Compound  Space group  Case  Functional  Remark  Workfunction [eV]  lab value
Fe2Ni  I4/mmm, no. 139  (110) slab, d_slab = 6.9 Å  DFT (PBEsol)  -  4.57  -
B1 thorium monoantimonide  -  (001) slab, d_slab = 15.7 Å  r2SCAN+rVV10  -  3.49  -
Al  -  (0001) film, about 7 Å thick, with In for the outermost Al  DFT (PBEsol)  doubtful  3.98  -
rock-salt SnAs  Fm-3m  (110) surface, 12.1 Å film  PBEsol+D3(BJ)  -  4.50  -
HfSeTe  -  antimony dopant on a selenium site in a sheet, Sb doping level: 8.33%  DFT (PBEsol)  -  4.95  -
tungsten(IV) selenide  -  niobium dopant on a tungsten site in a sheet, Nb doping level: 25%  DFT-LDA  -  5.66  -
rock-salt titanium(III) nitride  Fm-3m, no. 225  (001) slab, d_slab = 18.9 Å  DFT (PBE)  -  2.88  TiN (Fm-3m): work function = 4.7 eV
copper  Fm-3m, no. 225  (110) slab, d_slab = 5.0 Å  DFT (PBEsol)  -  4.57  work function = 4.5 eV (single crystal, (110) face, angle-resolved photoemission)
TiNbC2  R-3m, no. 166  (10-10) slab, d_slab = 5.4 Å  r2SCAN+rVV10  -  4.12  -
MgAl2  Cmcm  (100) surface, 8.3 Å film  r2SCAN meta-GGA  -  4.12  -
ZrTi2N3  P-3m1, no. 164  (10-10) slab, d_slab = 8.0 Å  DFT (PBEsol)  -  4.06  -
BiSbSe3  -  titanium dopant on a bismuth site in a sheet, 1 out of 4  DFT (PBE)  doubtful  4.35  -
Sn3S2Se3Te  Cm, no. 8  nanosheet, 2-layer  DFT-LDA  doubtful  5.62  -
PdNi4  C2/m, no. 12  (100) slab, d_slab = 10.8 Å  DFT-LDA  -  4.83  -
Co2AgCu4  C2/m, no. 12  (100) slab, d_slab = 15.8 Å  vdW-DF-C09  -  4.57  -
C54 titanium disilicide  Fddd, no. 70  (001) slab, d_slab = 10.6 Å  DFT (PBE)  -  3.78  TiSi2 (Fddd): work function = 3.95 eV
MgPb  P4/mmm  (110) surface, 15.7 Å film  DFT-LDA  -  4.06  -
orthorhombic TiNiSi  Pnma  (010) surface, 3.6 Å film  r2SCAN meta-GGA  -  4.47  -
AuCuSn2  P-3m1, no. 164  (11-20) slab, d_slab = 4.3 Å  DFT (PBE)  -  4.40  -
CoPd2Ni  Pmm2, no. 25  (110) slab, d_slab = 6.4 Å  RPBE  -  4.84  -
Zr3TiSe8  -  nanosheet  DFT (PBEsol)  -  5.33  -
Heusler MnNi2Sb  Fm-3m, no. 225  (110) slab, d_slab = 6.3 Å  RPBE  -  4.11  -
Si3CSn2  Imm2, no. 44  (010) slab, d_slab = 11.8 Å  DFT (PBEsol)  -  4.39  -
W3GeSi5  C2, no. 5  (001) slab, d_slab = 6.6 Å  DFT (PBEsol)  -  4.41  -